Simulation summary

When BiSb₃SeTe₅ (R3m) is calculated with PET-MAD-S 1.6+D3(BJ) (machine-learned potential), the lowest optical phonon frequency at Γ (imaginary shown as negative) is 17.48 cm-1.

We ran CHGNet 0.3.0+D3(BJ) (machine-learned potential) on KYS₂ (R3̄m) (P = 3 GPa) and found that its lowest optical phonon frequency at Γ (imaginary shown as negative) is 106.6 cm-1.